{"compound": "Sr2Ba2As2O", "space_group": "I4/mmm", "method": "derived from HSE06, and from the study of doping limits (r²SCAN+rVV10, against HSE06's band edges)", "separation of the n-type and p-type Fermi-level pinning energies [eV]": 2.79}
{"compound": "TiZr2N (10-16)", "space_group": "P6_3/mmc", "method": "r²SCAN", "γ_surf [J m-2]": 1.96}
{"compound": "PtCuLa4Ba2O10", "space_group": "Cmmm", "method": "HSE06", "formation enthalpy [eV atom⁻¹]": -2.73}
{"compound": "As4S5 (012)", "space_group": "P2_1/m", "method": "r²SCAN+rVV10", "γ_surf [J m-2]": 0.19}
{"compound": "InPd5Si (112)", "space_group": "P4/mmm", "system": "slab: large", "method": "BEEF-vdW, on RPBE's structures", "E_ads(H) from BEEF-vdW [eV]": -0.31, "E_ads(S) from BEEF-vdW [eV]": -0.97, "ΔE_H* − ΔE_S* from BEEF-vdW [eV]": 0.67}
{"compound": "Ag2HgGeTe2S2", "space_group": "C2", "method": "G0W0@r²SCAN (with r²SCAN's spin-orbit coupling added)", "calculated smallest direct gap from G0W0 with spin-orbit coupling [eV]": 0.74, "calculated offset of the smallest direct gap above the band gap in G0W0 with SOC [eV]": 0.02}
{"compound": "C4H4O3N2", "space_group": "P2_12_12_1", "method": "r²SCAN+rVV10", "shear modulus [GPa]": 8, "E [GPa]": 20}
{"compound": "Zn3Sc3N", "space_group": "Fd-3m", "method": "r²SCAN", "net magnetic moment μ [μB/atom]": 0.00}
{"compound": "Mo2Zn3O9", "space_group": "P2_1/m", "method": "r²SCAN", "calculated VBM–CBM gap [eV]": 3.26}
{"compound": "IrBiO4", "space_group": "P2_1/c", "method": "r²SCAN", "calculated VBM–CBM gap [eV]": 0.00}
{"compound": "Pb2Ni2LaCa", "space_group": "P-3m1", "method": "r²SCAN", "remark": "the magnetic order is undecided", "maximum on-site magnetic moment [μB]": 0.19, "magnetization [T]": 0.00, "absolute spin polarisation at the Fermi level [%]": 0.00, "ferromagnetic stabilization energy relative to the lowest competing magnetic order [meV per magnetic atom]": -4}
{"compound": "PtNd2O4", "space_group": "I4/mmm", "method": "r²SCAN", "formation enthalpy [eV atom⁻¹]": -2.71}
{"compound": "TbNaSi2O6", "space_group": "P-1", "method": "HSE06", "remark": "4f moments left out", "net magnetic moment μ [μB/atom]": 0.00}
{"compound": "PtPd31La16B32C16", "space_group": "I-42m", "method": "r²SCAN", "volume per atom [Å3/atom]": 13.4}
{"compound": "SnPt7", "space_group": "Fm-3m", "method": "r²SCAN", "net magnetic moment μ [μB/atom]": 0.00}
{"compound": "InPd2La", "space_group": "P6_3/mmc", "method": "r²SCAN", "formation enthalpy [eV atom⁻¹]": -0.85}
{"compound": "Ba3V2O8", "space_group": "R-3m", "method": "r²SCAN, averaged at 300 K, over all directions", "average effective mass of holes [m_e]": 3.72}
{"compound": "Ba2SeO5 (001)", "space_group": "Pnma", "method": "HSE06, as a correction to r²SCAN", "remark": "the crystal distorts in a learned potential", "HSE06 ionisation potential (IP) for the lowest-energy facet [eV]": 6.59, "electron affinity (EA) from the HSE06 hybrid functional [eV]": 1.96}
{"compound": "CaAlO(BO3)", "space_group": "Ccc2", "method": "a fit to the RPA's screening (on r²SCAN's bands)", "range-separation parameter μ [Å⁻¹]": 1.38}
{"compound": "V3GaO9", "space_group": "C2/c", "system": "element: O", "method": "r²SCAN-L", "average ¹⁷O isotropic shielding [ppm]": -402, "σ(¹⁷O) spread between sites [ppm]": 105}
{"compound": "GaY2P", "space_group": "Cmcm", "method": "HSE06", "ρ [g/cm³]": 4.91, "signed distance to the hull of all other phases (positive above) [meV/atom]": 14}
{"compound": "CrB-type NiB (110)", "system": "nonmagnetic calculation", "method": "r²SCAN", "vacuum work function [eV]": 4.81}
{"compound": "Ti4CaSr3O12", "space_group": "C2", "method": "r²SCAN", "formation enthalpy [eV atom⁻¹]": -3.44}
{"compound": "Mg6Li7", "space_group": "R-3m", "method": "r²SCAN", "net magnetic moment μ [μB/atom]": 0.00}